DFT results

[r²SCAN] ZrNi3S3 (R-3): bulk modulus = 127 GPa
[r²SCAN+rVV10] RbCsAs2S4 (C2): electrons per atom (filled shells, As 4p) = 2.7, electrons per atom (filled shells, S 3p) = 4.7, band centre from the valence band top (filled shells, S 3p) = -2.03 eV
[r²SCAN] PbNa4S4 (P-42_1c): calculated least direct gap with spin-orbit coupling = 1.79 eV
[r²SCAN] SnCo4Ti (F-43m): formation energy = -0.12 eV/atom
[r²SCAN] GaIrTi2 (F-43m): states at the Fermi level = 0.47 per eV per atom
[r²SCAN+rVV10] Bi2PtY6 (P-62m): volume = 28.1 Å³/atom
[r²SCAN+rVV10] La4PSeS2 (P2/m): colour CIELAB (L*) = 41, colour CIELAB (a*) = 4, colour CIELAB (b*) = -21, colour CIELAB (C*) = 22
[r²SCAN] LiTaAs2O6 (C2): volume = 13.8 Å³/atom
[r²SCAN+rVV10] Pu2TlRbCl8 (P2/m): energy above hull = 107 meV/atom, cohesive energy = 3.95 eV/atom, density = 4.43 g/cm³, formation energy with spin-orbit coupling = -2.147 eV/atom
[r²SCAN] NbSi (Cmcm): reflectance (450 nm) = 45 %, reflectance (550 nm) = 51 %, reflectance (633 nm) = 52 %, reflectance (650 nm) = 52 %
[r²SCAN] ZnPtRuHf (F-43m) (remark: metallic, and in good metals electrons carry most of the heat): electronic thermal conductivity by Wiedemann Franz at 300 K = 77 W/(m K), bulk over shear modulus = 2.35, longitudinal sound speed = 4.73 km/s, transverse sound speed = 2.47 km/s, mean sound speed = 2.76 km/s, Debye temperature = 329 K, minimum lattice thermal conductivity = 0.87 W/(m K)
[r²SCAN] Ga7Cu4Sc3 (C2/m): mean Bader charge (Sc) = 1.55 e, mean Bader charge (Cu) = -0.50 e, mean Bader charge (Ga) = -0.38 e
[r²SCAN] Sn4InCa5 (P4/mmm): shear modulus = 28.4 GPa, Young's modulus = 69.6 GPa, Poisson ratio = 0.22, density = 4.74 g/cm³, hydrostatic bulk modulus = 41.4 GPa, universal anisotropy index = 0.08
[r²SCAN] La3RhPd2Sn3 (P-62m): mean interband ε2 from 800 to 2500 nm = 20
[r²SCAN+rVV10] SnBa2GeSe5 (Cmc2_1): elastic constant (C44) = 14.9 GPa, elastic constant (C55) = 32.7 GPa, elastic constant (C66) = 23.8 GPa
[r²SCAN] Sc2CsF7 (Cmmm): energy above hull = 8 meV/atom, cohesive energy = 5.54 eV/atom, density = 3.97 g/cm³